First-principles data

Calculations on In2GaP2Sb (space group P3m1) with MS-B86bl yield a density of states N(E) averaged over approximately EF ± 0.2 eV of 0.083 states/eV per atom.

With PBEsol, we obtain for In2NP (space group P3m1) (-0.75% biaxial strain in the (0001) plane) (remark: without LO-TO splitting) a highest optical phonon frequency at Γ of 526 cm-1.

Calculations on SrMg2Bi2 (space group I4/mmm) (+1% biaxial strain in the (001) plane) with HSE06 yield a theoretical smallest direct gap of 0.416 eV, a strain energy of 1.494 meV atom⁻¹ and an avg. in-plane stress (+ = tension) of 0.757 GPa.

Calculations on ordered GeS0.5Te0.5 (space group Cm) (-1% biaxial strain in the (001) plane) with HSE06 yield a theoretical electronic band gap of 0.88 eV.